## As1 Ga2 In3 Sb4 (No. 44), (100)-oriented surface, 4.4 Å film
AM05 results
electron affinity χ: 3.7 eV

## M-YTaO4 (C2/c), (110) surface, 14.2 Å film
DFT-LDA results
electron affinity χ: 1.8 eV

## Sr2Sn3O8 (C2/m), (110) surface, 11.1 Å film
r²SCAN+D3(BJ)-ATM results
electron affinity χ: 3.1 eV

## B1 AgBr, (110)-oriented surface, 14.0 Å film
HSE06@PBE results
electron affinity χ: 4.4 eV
expt.: AgBr (Fm-3m): electron affinity 3.5 eV (p-type)

## Ba1 S2 (No. 15), (010)-oriented surface, 7.0 Å film
SCAN results
electron affinity χ: 2.0 eV

## S1 Sn1 (No. 19), (001)-oriented surface, 19.4 Å film
WC results
electron affinity χ: 3.8 eV
expt.: S1 Sn1 (Pnma): electron affinity 3.65 eV (single crystal, 300 K, XPS and IPES)

## Au1 Br1 Ca2 O2 (No. 166), (11-20)-oriented surface, 5.7 Å film
MGGAC results
electron affinity χ: 1.9 eV

## O2 Rb1 Sc1 (No. 122), (110)-oriented surface, 10.5 Å film
SCAN+rVV10 results
electron affinity χ: 1.3 eV